DFT results

When MgCe₂Ni₂(1 0 0) surface in #127 (11.2 Å slab) is calculated with DFT-PBEsol, the mean nearest-neighbor separation is 2.678 angstrom, the z_max − z_min of the slab's atomic positions is 9.838 angstrom and the minimum interatomic distance is 2.567 angstrom.
We ran DFT (r2SCAN) on LaCoAl(1 0 0) surface in #57 (11.1 Å slab) and found that its mean nearest-neighbor separation is 2.544 angstrom, its z_max − z_min of the slab's atomic positions is 9.564 angstrom and its minimum interatomic distance is 2.471 angstrom.
We ran hybrid DFT (HSE06) on antiferroelectric KCN(0 0 1) surface (15.8 Å slab) and found that its mean nearest-neighbor separation is 1.715 angstrom, its z_max − z_min of the slab's atomic positions is 14.14 angstrom and its minimum interatomic distance is 1.166 angstrom.
We ran DFT (r2SCAN) on MgAg₈Sn₂(1 0 0) surface in #12 (14.6 Å slab) and found that its mean nearest-neighbor separation is 2.869 angstrom, its z_max − z_min of the slab's atomic positions is 13.70 angstrom and its minimum interatomic distance is 2.842 angstrom.
When Y₃C₂(112̄0) surface in #166 (9.0 Å slab) is calculated with DFT (r2SCAN), the mean nearest-neighbor separation is 2.325 angstrom, the z_max − z_min of the slab's atomic positions is 7.192 angstrom and the minimum interatomic distance is 2.236 angstrom.
We ran DFT (r2SCAN) on ScTi₂Ga₄(1 0 1) surface in #139 (4.2 Å slab) and found that its mean nearest-neighbor separation is 2.634 angstrom, its z_max − z_min of the slab's atomic positions is 2.300 angstrom and its minimum interatomic distance is 2.553 angstrom.
When the (11-20) surface of Cd4ZnO5 in R3m (5.2 Å film) is calculated with DFT-PBEsol, the mean nearest-neighbor separation is 2.034 angstrom, the z_max − z_min of the slab's atomic positions is 3.624 angstrom and the minimum interatomic distance is 1.845 angstrom.
When the (100) surface of TiNiGe2 in P4/nmm (3.7 Å film) is calculated with DFT-PBEsol, the mean nearest-neighbor separation is 2.406 angstrom, the z_max − z_min of the slab's atomic positions is 2.542 angstrom and the minimum interatomic distance is 2.383 angstrom.
We ran DFT (r2SCAN) on NbWGe₄(1 1 0) surface in #12 (12.4 Å slab) and found that its mean nearest-neighbor separation is 2.663 angstrom, its z_max − z_min of the slab's atomic positions is 11.30 angstrom and its minimum interatomic distance is 2.621 angstrom.
We ran hybrid DFT (HSE06) on Cs₂SrSn₂Se₄(0 1 0) surface in #12 (6.3 Å slab) and found that its mean nearest-neighbor separation is 2.828 angstrom, its z_max − z_min of the slab's atomic positions is 4.222 angstrom and its minimum interatomic distance is 2.460 angstrom.
When B11 TiAg(1 0 1) surface (13.5 Å slab) is calculated with DFT (r2SCAN), the mean nearest-neighbor separation is 2.815 angstrom, the z_max − z_min of the slab's atomic positions is 12.90 angstrom and the minimum interatomic distance is 2.716 angstrom.
We ran DFT-PBEsol on a film, in (112̄0) orientation, of BaAgSi (slab thickness of about 11 Å, indexed in the ordered cell, Ag atoms nearest the surface replaced with Zn) and found that its mean nearest-neighbor separation is 2.726 angstrom, its thickness between the outermost atoms is 8.753 angstrom and its nearest-neighbor distance between a substituted site and the rest of the film is 2.341 angstrom.
We ran DFT-PBEsol on a film, in (110) orientation, of MnAl₄ (~9 Å thick ({210} of the parent cubic lattice), outermost Al replaced by Ga) and found that its mean nearest-neighbor separation is 2.631 angstrom, its thickness between the outermost atoms is 7.789 angstrom and its nearest-neighbor distance between a substituted site and the rest of the film is 2.658 angstrom.
When CaAs₂(0 1 0) surface in #62 (3.8 Å slab) is calculated with DFT (r2SCAN), the mean nearest-neighbor separation is 2.503 angstrom, the z_max − z_min of the slab's atomic positions is 2.340 angstrom and the minimum interatomic distance is 2.332 angstrom.
When a film, in (112̄0) orientation, of ScInS₂ (slab thickness of about 7 Å, indexed in the ordered cell, S atoms nearest the surface replaced with Se) is calculated with DFT-PBEsol, the mean nearest-neighbor separation is 2.589 angstrom, the thickness between the outermost atoms is 6.056 angstrom and the nearest-neighbor distance between a substituted site and the rest of the film is 2.577 angstrom.
We ran DFT (r2SCAN) on the (1 1 0) face of galena (PbS) (8.3 Å slab) and found that its mean nearest-neighbor separation is 2.736 angstrom, its z_max − z_min of the slab's atomic positions is 6.491 angstrom and its minimum interatomic distance is 2.732 angstrom.